Simulation summary

Task: estimate the LDA result for Cu2SnTe3 (Imm2) ((010) plane strained biaxially by +2%).
Answer: density of states within about 0.2 eV of the Fermi level 0.165 states/eV per atom, energy relative to the unstrained cell 6.811 meV/atom and mean in-plane stress, positive in tension 1.892 GPa

Task: estimate the LAK result for TiMo2TaSi4 (Pmm2) (+3% [010] uniaxial strain).
Answer: density of states within about 0.2 eV of the Fermi level 0.406 states/eV per atom

Task: estimate the PBEsol result for Ca2Tl3Al (Cm).
Answer: density of states within about 0.2 eV of the Fermi level 0.446 states/eV per atom, shear modulus (Hill average) 16.25 GPa, Young's modulus (Hill average) 42.95 GPa, Poisson's ratio (Hill average) 0.322, longitudinal speed of sound in a polycrystal 2.860 km/s and transverse speed of sound in a polycrystal 1.466 km/s

Q: What does PBEsol give for CaRuRhP2 (I-4m2) (at the lattice parameters of SrRuRhP2)?
A: The density of states within about 0.2 eV of the Fermi level is 0.353 states/eV per atom, the Drude plasma energy (mean over directions) is 3.836 eV, the Drude plasma energy (in the basal plane) is 4.019 eV, the Drude plasma energy (along c) is 3.441 eV, the resistivity times mean free path, ρλ (mean over directions) is 18.29 10⁻¹⁶ Ω m² and the resistivity times mean free path, ρλ (in the basal plane) is 17.50 10⁻¹⁶ Ω m².

Q: What does r²SCAN give for PtZn2 (P-3m1)?
A: The density of states within about 0.2 eV of the Fermi level is 0.397 states/eV per atom.

Q: What does r²SCAN+rVV10 give for PtNiTe4 (P2/m)?
A: The density of states within about 0.2 eV of the Fermi level is 0.474 states/eV per atom.

Task: estimate the AM05 result for PdNi2AgIn2 (Cmmm).
Answer: density of states within about 0.2 eV of the Fermi level 0.607 states/eV per atom

Q: What does HSEsol give for VCo (Pm-3m) (at the lattice parameters of VRu)?
A: The density of states within about 0.2 eV of the Fermi level is 0.235 states/eV per atom, the spin polarisation near the Fermi level is 67.28 % and the largest spin moment on one atom is 1.891 μB.

Q: What does HSE06 give for ordered AlW0.5Mo0.5 (Fm-3m)?
A: The density of states within about 0.2 eV of the Fermi level is 1.010 states/eV per atom and the mean Fermi velocity is 4.912 10⁵ m/s.

Q: What does TPSS give for CaRh2Zn2B (P4/mmm)?
A: The density of states within about 0.2 eV of the Fermi level is 0.368 states/eV per atom.

Task: estimate the LDA result for Sr2Hg4AlInSi2 (C2).
Answer: density of states within about 0.2 eV of the Fermi level 0.261 states/eV per atom

Q: What does r²SCAN give for SrAuSn (P63/mmc) (at the lattice parameters of BaAuSn)?
A: The density of states within about 0.2 eV of the Fermi level is 0.771 states/eV per atom, the Drude plasma energy (mean over directions) is 4.446 eV, the Drude plasma energy (in the basal plane) is 5.321 eV, the Drude plasma energy (along c) is 1.637 eV, the resistivity times mean free path, ρλ (mean over directions) is 16.70 10⁻¹⁶ Ω m² and the resistivity times mean free path, ρλ (in the basal plane) is 12.43 10⁻¹⁶ Ω m².